Computed values

Crystal & Space group & Case & Theory & Remark & Result \\
\hline
monoclinic RuPtNi$_2$Si$_4$ & Pm & periodic 1/1 multilayer & PBE & - & mean bond length at the Pt site for 10-fold coordination 2.626 Å; mean bond length at the Ru site for 10-fold coordination 2.589 Å \\
tetragonal Re$_6$GaIr & P4/mmm & periodic 1/1 multilayer & PET-OMat-S (machine-learned potential) & - & V/N 14.9 Å³/atom \\
trigonal Al$_2$B$_2$N$_2$AsP & P3m1 & periodic 3/3 multilayer & PBEsol & doubtful: the gap is so narrow that the bands may be inverted & effective mass of electrons 0.28 mₑ \\
rhombohedral Hf$_2$TaNbC$_2$N$_2$ & R3m & periodic 2/2 multilayer & PET-OMat-S (machine-learned potential) & - & V/N 11.6 Å³/atom \\
trigonal HgSiN$_2$ & P3m1 & - & MACE-MPA-0 (machine-learned potential) & - & V/N 12.5 Å³/atom \\
cadmium(II) chloride (CdCl$_2$) & - & ultrathin sheet, bilayer, 0° twist, Cl atop Cd & HSE06@PBE & - & calculated lowest direct band-gap energy E$_{dir}$ 5.091 eV \\
Sb$_2$Se$_2$Te & - & ultrathin sheet, 180°-twisted bilayer, Se-on-Sb stacking & LDA & doubtful & ionisation energy 4.88 eV \\
trigonal BaSrMg$_4$Bi$_4$ & P$\bar{3}$m1 & periodic 1/1 multilayer & MACE-MPA-0 (machine-learned potential) & - & V/N 33.6 Å³/atom \\
trigonal AlGaAs$_2$ & P3m1 & periodic 3/3 multilayer & PBEsol & doubtful & V/N 22.8 Å³/atom \\
orthorhombic TaTiRu$_2$Rh$_2$Co$_2$ & Pmmm & periodic 1/1 multilayer & PBEsol & - & ΔH$_f$ -0.35 eV/atom \\
carbon (C) & - & ultrathin sheet & rev-vdW-DF2 & - & workfunction 4.40 eV \\
monoclinic PdPtGeSi & P2$_1$ & periodic 2/2 multilayer & PBE & - & mass per unit volume 10.44 g/cm^3; mean nearest-neighbour distance 2.484 Å; unit cell dimension a 5.772 Å; lattice parameter b 6.152 Å; unit cell dimension c 7.204 Å; lattice parameter β (conventional cell) 90.10 degrees \\
monoclinic CoNi$_3$Al$_4$Si$_4$ & Cm & periodic 2/2 multilayer & MACE-MPA-0 (machine-learned potential) & - & bulk modulus K 138 GPa \\
tetragonal Sr$_2$Pd$_4$As$_2$SbP & P4mm & periodic 1/1 multilayer & PBE & - & mass per unit volume 7.241 g/cm^3; mean nearest-neighbour distance 2.700 Å; unit cell dimension a 4.427 Å; unit cell dimension c 10.57 Å; mean bond length at the Sb site for 5-fold coordination 2.696 Å; mean bond length at the P site for 5-fold coordination 2.485 Å \\
monoclinic Mg$_2$SnGeO$_6$ & Cm & periodic 1/1 multilayer & SevenNet-l3i5 (machine-learned potential) & - & V/N 12.2 Å³/atom \\
orthorhombic ZrSnSe$_2$S$_2$ & Cmmm & periodic 1/1 multilayer & SCAN & - & average DOS within approximately ±0.4 eV of the Fermi level 0.112 states/eV per atom \\
monoclinic TaNbSb$_4$ & P2/m & periodic 1/1 multilayer & PBEsol & - & mean bond length at the Ta site for 9-fold coordination 2.913 Å; mean bond length at the Nb site for 9-fold coordination 2.916 Å \\
monoclinic AlGaNP & Pm & periodic 1/1 multilayer & HSE06 & doubtful: the step to a band edge, which was taken from another method's bands, may not hold here & calculated E$_{gap}$ 0.00 eV \\
indium(II) selenide (InSe) & - & ultrathin sheet, bilayer, one layer rotated by 180°, Se at the hollow site & HSEsol & - & E$_{vac}$ − E$_{CBM}$ 4.48 eV \\
ZrSi2CGe2 & Imm2 & - & PBE & - & highest zone-center phonon frequency of the computed cell 788.1 1/cm \\
monoclinic Pd$_4$SnPbGe$_2$ & Pm & periodic 1/1 multilayer & r2SCAN & - & mass per unit volume 10.19 g/cm^3; mean nearest-neighbour distance 2.589 Å; unit cell dimension a 6.330 Å; lattice parameter b 3.604 Å; unit cell dimension c 6.405 Å; lattice parameter β (conventional cell) 90.07 degrees \\
GeSb$_2$S$_4$ & - & ultrathin sheet, bilayer, 0° twist, S atop Sb & rev-vdW-DF2 & doubtful & workfunction 4.92 eV \\
orthorhombic TaNbAsP & Pmm2 & periodic 2/2 multilayer & PBEsol & - & calculated E$_{gap}$ 0.00 eV \\
orthorhombic CaMgAsI & Pmm2 & - & PBEsol & - & V/N 35.7 Å³/atom \\